InGaZnO4 (amorphous), O atom (bonded to 2 Ga and 1 Zn; 3.43 Å from the defect) at interstitial H (charge +1; as a hydroxyl; nearest metals Ga at 2.5 Å, Zn at 2.5 Å, Zn at 2.7 Å, Ga at 2.7 Å and Ga at 2.8 Å) by HSE06 on r²SCAN geometries (remark: such values missed their lab check; a learned potential made the glass; includes a lasting rearrangement of the glass) => C_Q(¹⁷O) 5.08 MHz